First-principles data

Au(111)/SiC(110) (zinc blende type)
functional: r2SCAN+rVV10
interfacial distance: 2.12 Å

TiAl(101) on Al2O3(100) (β-gallia structure)
functional: r2SCAN+rVV10
interfacial distance: 2.33 Å

Ni(111)/Si-terminated W5Si3-structured Mo5Si3(110)
functional: r2SCAN+rVV10
interfacial distance: 1.29 Å

In(101)/rhombohedral trifluoride-structured AlF3(10−10)
functional: r2SCAN+rVV10
interfacial distance: 2.85 Å

Au(001)/olivine-structured Mg2SiO4(100)
functional: r2SCAN+rVV10
interfacial distance: 2.13 Å

Pb(001) on Y2SiO5(001) (X2 oxyorthosilicate structure)
functional: r2SCAN+rVV10
interfacial distance: 2.55 Å

Pt3Sn(111) on GeO2(100) (rutile structure)
functional: r2SCAN+rVV10
interfacial distance: 2.81 Å

TiN(001)/ilmenite-structured MgTiO3(0001)
functional: r2SCAN+rVV10
interfacial distance: 2.18 Å